[HSE03] rock-salt TiN (space group Fm-3m), Pd substituting for Ti, 6.25% Pd: average DOS within approximately ±0.4 eV of the Fermi level = 0.382 states/eV per atom